Calculated properties

| Crystal | Space group | Case | Theory | Remark | Isotropic ⁹¹Zr hyperfine coupling a [MHz] |
|---|---|---|---|---|---|
| baddeleyite (O₂Zr) | - | vacancy–Al complex (VO–AlZr), charge +2, spin 1/2, on the O site with 3 Zr at a mean 2.09 Å, about C1 symmetry, nucleus: Zr with 7 O at 2.04 to 2.28 Å, 4.73 Å from the atom with the most spin | r2SCAN on HSE06 geometries | the isotropic part is numerically unsure by about 3 MHz; the isotropic part lacks core polarization; in a test radical the isotropic part was over 25% off the all-electron value | -4.02 |
| HfZrO4 | Pc | Al on Hf's site next to N on O's site, polar orthorhombic phase, Hf and Zr in alternate (001) planes, charge +3, spin 1/2, on the O site with 2 Hf and 1 Zr at a mean 2.11 Å, about C1 symmetry, nucleus: Zr with 7 O at 2.05 to 2.32 Å, 3.11 Å from the atom with the most spin | HSE06 | the isotropic part is numerically unsure by about 3 MHz; the isotropic part lacks core polarization | -13.8 |